Computed values

Task: estimate the r²SCAN molecular dynamics result for the recoil ejection of HfF3 from the surface of rearranged form of fluorinated monoclinic HfO2(-111), with F, then modified (O replaced by 2 F: 0.8 per nm²) (kick along the outward normal to the group HfF3 as a whole, which has 3 Hf-F bonds to the surface and whose Hf lies 1.07 Å below the highest atom, 1.31 nm² cell at 0 K) (remark: not checked against measurements; it probably comes clear as an ion, and the cost of making it neutral is counted; may be off, as the trajectory didn't conserve energy well).
Answer: estimated outward translational kinetic energy of emitted HfF3 far from the surface, given a recoil of 9.752 eV 0.43 eV